Calculations on BF3 adsorbed on unsupported graphene (coverage 0.77 × 10¹⁴ cm⁻², molecular state) with r²SCAN+rVV10 (remark: not checked against measurements) yield an adsorption energy (negative if bound) of -0.27 eV.
With r²SCAN+rVV10, we obtain for SiF4 on fluorinated wurtzite ZnO(10-10) with 11.9 F/nm² (coverage 0.75 × 10¹⁴ cm⁻², molecular state) (remark: not checked against measurements; distant slab atoms move, so it may depend on the cell's size; the surface is metastable, as it has a lower form; a bond of the surface opens) an adsorption energy (negative if bound) of -0.77 eV.